Computed values

Q: What does r2SCAN-D4//ωB97X-D3(BJ) give for the reactant complex of the gas-phase insertion MoH2(EtCp)2 + SiF2 → MoH(SiHF2)(EtCp)2 (singlet) (remark: not checked against measurements)?
A: The enthalpy at 298 K relative to the separated reactants is -64.4 kJ/mol.

Task: estimate the PW6B95-D3(BJ)//ωB97X-D3(BJ) result for the product complex of the gas-phase ligand exchange Rh(C2H4)2(acac) + SiH2Cl2 → Rh(C2H4)2Cl + SiH2ClOC(CH3)(CHC(CH3)(O)) (singlet; acac: acetylacetonate) (remark: not checked against measurements).
Answer: enthalpy at 298 K relative to the separated reactants -42.5 kJ/mol